At the r²SCAN level, a dilute Ga solute in Nb2C (space group P-3m1) shows a heat of solution of Ga on C's site of 2.93 eV, a heat of solution of Ga on C's site at saturation of 4.10 eV and a change of volume by one atom of Ga on C's site of 11.1 Å³.